Simulation summary

## Cd3SeC3 (P-6m2)
SevenNet-l3i5 (machine-learned potential) results
formation energy from the elements: 0.56 eV/atom

## SnPbSi6 (P-42m)
HSE06 results
formation energy from the elements: 0.21 eV/atom